Simulation summary

Ta(110) on TiO2(001) (anatase structure) was studied in r2SCAN+rVV10, where its interfacial separation equals 1.17 angstrom.
Within r2SCAN+rVV10, the interface between Cu(001) and orthorhombic perovskite-type NaTaO₃(010) is found to have an interfacial separation of 2.17 angstrom.
Within r2SCAN+rVV10, CuPd(110) on CaCO3(10−14) (calcite structure) is found to have an interfacial separation of 2.32 angstrom.
Within r2SCAN+rVV10, the interface between Ag(001) and SiO₂(0001) (quartz type) is found to have an interfacial separation of 3.03 angstrom.
Within r2SCAN+rVV10, the interface between Re(0001) and rutile-type MgF₂(100) is found to have an interfacial separation of 2.29 angstrom.
Within r2SCAN+rVV10, the interface between Pd(111) and SrO-terminated cubic perovskite-type SrTiO₃(001) is found to have an interfacial separation of 2.49 angstrom.
Ru(0001) on CuAlO2(01−12) (delafossite structure) was studied in r2SCAN+rVV10, where its interfacial separation equals 2.07 angstrom.
Within r2SCAN+rVV10, the interface between Co(0001) and rhombohedral trifluoride-type AlF₃(01−12) is found to have an interfacial separation of 2.10 angstrom.
Within r2SCAN+rVV10, the interface between Pd(001) and lithium niobate-type LiTaO₃(11−20) is found to have an interfacial separation of 1.78 angstrom.
the interface between CuPd(110) and rock salt-type NaF(001) was studied in r2SCAN+rVV10, where its interfacial separation equals 2.67 angstrom.
the interface between Pd(111) and B-type pentoxide-type Ta₂O₅(100) was studied in r2SCAN+rVV10, where its interfacial separation equals 2.06 angstrom.
Within r2SCAN+rVV10, Ti(0001) on LaScO3(100) (orthorhombic perovskite structure) is found to have an interfacial separation of 1.23 angstrom.
Within r2SCAN+rVV10, W(110) on YVO4(110) (zircon structure) is found to have an interfacial separation of 1.39 angstrom.
Within r2SCAN+rVV10, the interface between Ir(001) and HfO₂(100) (polar orthorhombic hafnia type) is found to have an interfacial separation of 1.53 angstrom.
Ag(001) on TiO2(110) (rutile structure) was studied in r2SCAN+rVV10, where its interfacial separation equals 1.89 angstrom.
Within r2SCAN+rVV10, the interface between Pb(001) and rock salt-type CaO(001) is found to have an interfacial separation of 2.98 angstrom.